Calculated properties

HSE06 on r²SCAN geometries run on InGaZnO₄ (amorphous, quench rate = 3 K/ps), Zn atom (neighbours O at 1.96, 2.01, 2.07, 2.15 and 2.16 Å; nearest metal Ga at 2.71 Å; 2.9 Å from the defect) at interstitial H (charge +1; as a hydroxyl; nearest metals In at 2.6 Å, Zn at 2.6 Å, In at 2.6 Å, Ga at 2.7 Å and Zn at 2.9 Å) (remark: such values missed their lab check; a learned potential made the glass; includes a lasting rearrangement of the glass) finished: nuclear quadrupole coupling constant C_Q of ⁶⁷Zn = 28.0 MHz, asymmetry parameter η of the electric field gradient tensor = 0.28
DFT-r2SCAN run on amorphous In-Zn oxide (In:Zn = 1:3), Zn atom (bonded to 4 O; 3.25 Å from the defect) at an O vacancy holding two H (charge 0; as two H on metals; the missing O was bonded to 2 In and 2 Zn; nearest metals Zn at 1.9 Å, Zn at 2.3 Å, In at 2.4 Å, In at 2.6 Å and Zn at 2.7 Å) (remark: such values missed their lab check; a learned potential made the glass; includes a lasting rearrangement of the glass) finished: nuclear quadrupole coupling constant C_Q of ⁶⁷Zn = -15.6 MHz, asymmetry parameter η of the electric field gradient tensor = 0.81
DFT-r2SCAN run on amorphous In-Ga-Zn oxide (In:Ga:Zn = 1:1:4), Zn atom (bonded to 4 O; 3.49 Å from the defect) at an O vacancy holding one H (charge -1; as H on metal; the missing O was bonded to 1 In and 3 Zn; nearest metals Ga at 1.5 Å, In at 1.8 Å, Zn at 2.5 Å, Zn at 2.6 Å and Zn at 3.3 Å) (remark: such values missed their lab check; a learned potential made the glass; metals trap two of the electrons, and in HSE06 such forms are almost never as stable as charge +1) finished: nuclear quadrupole coupling constant C_Q of ⁶⁷Zn = 13.8 MHz, asymmetry parameter η of the electric field gradient tensor = 0.40
HSE06 on r²SCAN geometries run on amorphous indium zinc oxide with an atomic In:Zn ratio of 1:1, Zn atom (bonded to 4 O; 2.46 Å from the defect) at interstitial H (charge +1; as a hydroxyl; nearest metals Zn at 2.5 Å, In at 2.6 Å, In at 2.6 Å, Zn at 2.6 Å and Zn at 2.9 Å) (remark: such values missed their lab check; a learned potential made the glass; includes a lasting rearrangement of the glass) finished: nuclear quadrupole coupling constant C_Q of ⁶⁷Zn = -22.6 MHz
LAK on r²SCAN geometries run on a-InGaZnO (In:Ga:Zn = 1:3:6), Zn atom (bonded to 4 O; 3.38 Å from the defect) at interstitial H (charge -1; as a hydroxyl; nearest metals Zn at 2.5 Å, Zn at 2.6 Å, Zn at 2.7 Å, Ga at 2.8 Å and Ga at 2.8 Å) (remark: such values missed their lab check; a learned potential made the glass; metals trap two of the electrons, and in HSE06 such forms are almost never as stable as charge +1) finished: nuclear quadrupole coupling constant C_Q of ⁶⁷Zn = -26.1 MHz